Calculated properties

## BrI₂Li₂Na in I4/mmm, tetragonal, at 4 GPa
r2SCAN results
total (electronic + ionic) dielectric constant: 9

## BeCdGe2P4 in I-4
PBEsol results
remark: doubtful
total (electronic + ionic) dielectric constant: 14

## Ca₂Se₃Sr in P3̄m1, trigonal
PBEsol results
total (electronic + ionic) dielectric constant: 12

## Na₂SSe₃SnZn in Cm, monoclinic
r2SCAN results
remark: doubtful
total (electronic + ionic) dielectric constant: 8